First-principles data

O vacancy with 2 N in place of 2 O beside it near the interface of amorphous Al2O3 on β-Ga2O3(-201), 1.1 Å from interface 1 on the amorphous Al₂O₃ side by HISS (remark: one site in one model; a lower structure may be missing; involves a charge at which two N have bonded as N2 or its anion; the defect moves or rebonds away from this site; includes a wider rearrangement of the stack; not checked against measurements) -> passivation reaction energy (negative if exothermic) exchanging atoms with N2 molecules and O2 molecules (Fermi level at mid-gap of β-Ga2O3) 5.71 eV